## TiIr4Al5 (P4/mmm), (110) surface, 8.3 Å film
HSE06 hybrid DFT results
electronic density of states near the Fermi level (within about 0.2 eV): 0.361 states/eV per atom

## δ-Al₃Ni₂ (P3̄m1), Li_{Ni}, substituted fraction x = 1/12
HSE06 hybrid DFT results
electronic density of states near the Fermi level (within about 0.4 eV): 0.223 states/eV per atom